Simulation summary

- CrHfAs2 [P-3m1], +2% biaxial strain in the (0001) plane, other dimensions held: r2SCAN average nearest-neighbor distance 2.647 angstrom, shortest Cr nearest-neighbour distance 2.613 angstrom, largest Cr–ligand distance in the first coordination shell 2.613 angstrom